Crystal, Space group, System, Method, Remark, Result
MnFeIn4O8, F-43m, +1% biaxial strain in the (001) plane, PW91, not the ground state; doubtful, electronic DOS in a window of about ±0.4 eV centered on the Fermi energy 0.226 states/eV per atom; spin polarisation near the Fermi level -90.13 %
In6NP3Sb2, P3m1, -0.8% uniaxial strain along [1-100], DFT-r2SCAN, "doubtful: the k-mesh, or the interpolation on it, may be too coarse", electronic DOS in a window of about ±0.4 eV centered on the Fermi energy 0.073 states/eV per atom
ZrReB4, P-6m2, -, r2SCAN+rVV10, -, electronic DOS in a window of about ±0.4 eV centered on the Fermi energy 0.281 states/eV per atom
LaThW2B8, Amm2, -1.5% biaxial strain in the (001) plane, DFT-PBEsol, -, electronic DOS in a window of about ±0.4 eV centered on the Fermi energy 0.224 states/eV per atom; ΔE vs. the undeformed cell 8.720 meV atom⁻¹; average in-plane stress (σxx + σyy)/2 (tensile > 0) -8.605 GPa
PbGe7, Pmm2, -, DFT (LDA), -, electronic DOS in a window of about ±0.4 eV centered on the Fermi energy 0.117 states/eV per atom
ordered W0.25Mo0.75N, P3m1, P3m1 order with 12% unlike pairs, DFT-PBE, -, electronic DOS in a window of about ±0.4 eV centered on the Fermi energy 0.379 states/eV per atom
TaSiC2, P3m1, P3m1 order with 38% unlike pairs, DFT-r2SCAN, -, electronic DOS in a window of about ±0.4 eV centered on the Fermi energy 0.288 states/eV per atom
LiFeAs, P4/nmm, -, DFT-PBE, -, electronic DOS in a window of about ±0.4 eV centered on the Fermi energy 0.629 states/eV per atom; maximum local spin moment 0.422 Bohr magnetons
TiNbN2, P2/m, -, DFT-r2SCAN, -, electronic DOS in a window of about ±0.4 eV centered on the Fermi energy 0.420 states/eV per atom
TiVW2N2, C222_1, -, DFT-r2SCAN, -, electronic DOS in a window of about ±0.4 eV centered on the Fermi energy 0.408 states/eV per atom
Ti4GeSi7, C2, +3.6% shear strain between [001] and [010], DFT-r2SCAN, -, electronic DOS in a window of about ±0.4 eV centered on the Fermi energy 0.338 states/eV per atom; ΔE vs. the undeformed cell 4.163 meV atom⁻¹; shearing stress 2.692 GPa
Ti2SnMoS8, C2/m, +1.8% shear strain between [010] and [100], DFT-PBEsol, -, electronic DOS in a window of about ±0.4 eV centered on the Fermi energy 0.407 states/eV per atom; ΔE vs. the undeformed cell 0.758 meV atom⁻¹; shearing stress 0.655 GPa
ordered Ta0.375Nb0.625N, P3m1, -1.5% biaxial strain in the (0001) plane, DFT-r2SCAN, -, electronic DOS in a window of about ±0.4 eV centered on the Fermi energy 0.071 states/eV per atom; ΔE vs. the undeformed cell 12.82 meV atom⁻¹; average in-plane stress (σxx + σyy)/2 (tensile > 0) -12.63 GPa
ordered Hf0.5Zr0.5C, R-3m, -, DFT-r2SCAN, -, electronic DOS in a window of about ±0.4 eV centered on the Fermi energy 0.133 states/eV per atom
WTiO4, C2/m, -, DFT-PBE, -, electronic DOS in a window of about ±0.4 eV centered on the Fermi energy 0.192 states/eV per atom
ordered W0.75Mo0.25S0.5Te1.5, Pm, "-3.6% uniaxial strain along [100], other dimensions held", DFT (LDA), -, electronic DOS in a window of about ±0.4 eV centered on the Fermi energy 0.279 states/eV per atom
ordered Ta0.5Nb0.5Al3, C2/m, C2/m order with 50% unlike pairs, DFT (LDA), -, electronic DOS in a window of about ±0.4 eV centered on the Fermi energy 0.166 states/eV per atom
NbTi2MoS8, P-6m2, -, DFT (LDA), -, electronic DOS in a window of about ±0.4 eV centered on the Fermi energy 0.414 states/eV per atom
ordered HfTa0.5Nb0.5C2, C2/m, -, DFT-r2SCAN, -, electronic DOS in a window of about ±0.4 eV centered on the Fermi energy 0.277 states/eV per atom
SrHfZn6Ge3, P-6, "+1.6% biaxial strain in the (0001) plane, other dimensions held", DFT-PBE, -, electronic DOS in a window of about ±0.4 eV centered on the Fermi energy 0.264 states/eV per atom
AlTa2C3, Cmcm, -, DFT (LDA), -, electronic DOS in a window of about ±0.4 eV centered on the Fermi energy 0.197 states/eV per atom
HfTaSi, Pnma, -, WC, -, electronic DOS in a window of about ±0.4 eV centered on the Fermi energy 0.505 states/eV per atom
InVTe4, P2_1/m, no spin, LAK, -, electronic DOS in a window of about ±0.4 eV centered on the Fermi energy 0.664 states/eV per atom
VNbO4, Cmmm, spins alternating (110) planes, DFT-r2SCAN, -, electronic DOS in a window of about ±0.4 eV centered on the Fermi energy 0.341 states/eV per atom; maximum local spin moment 1.324 Bohr magnetons
Ta2NbN3, P-6m2, -, DFT-PBE, -, electronic DOS in a window of about ±0.4 eV centered on the Fermi energy 0.269 states/eV per atom
Ta3Nb3CN5, Cm, -0.8% biaxial strain in the (001) plane, DFT-PBE, -, electronic DOS in a window of about ±0.4 eV centered on the Fermi energy 0.266 states/eV per atom
CoNi7Si3Ge, Pm, -1.2% uniaxial strain along [001], RPBE, -, electronic DOS in a window of about ±0.4 eV centered on the Fermi energy 0.444 states/eV per atom
HfTaTi2O8, Pmmm, -1% biaxial strain in the (001) plane, DFT-r2SCAN, -, electronic DOS in a window of about ±0.4 eV centered on the Fermi energy 0.350 states/eV per atom; spin polarisation near the Fermi level 48.85 %; maximum local spin moment 0.463 Bohr magnetons; ΔE vs. the undeformed cell 4.569 meV atom⁻¹; average in-plane stress (σxx + σyy)/2 (tensile > 0) -6.164 GPa
Nb2MoRu9, P4/mmm, -3% biaxial strain in the (110) plane, DFT-r2SCAN, -, electronic DOS in a window of about ±0.4 eV centered on the Fermi energy 0.949 states/eV per atom; ΔE vs. the undeformed cell 53.56 meV atom⁻¹; average in-plane stress (σxx + σyy)/2 (tensile > 0) -19.84 GPa
Hf2ZrNbS8, P-3m1, -1% biaxial strain in the (0001) plane, DFT-PBE, -, electronic DOS in a window of about ±0.4 eV centered on the Fermi energy 0.204 states/eV per atom
HfZr2N3, P-6m2, "+1% biaxial strain in the (0001) plane, other dimensions held", DFT-PBEsol, -, electronic DOS in a window of about ±0.4 eV centered on the Fermi energy 0.249 states/eV per atom; ΔE vs. the undeformed cell 4.419 meV atom⁻¹; average in-plane stress (σxx + σyy)/2 (tensile > 0) 6.496 GPa
Hf4Co7Ge6, Im-3m, -, TPSS, -, electronic DOS in a window of about ±0.4 eV centered on the Fermi energy 0.453 states/eV per atom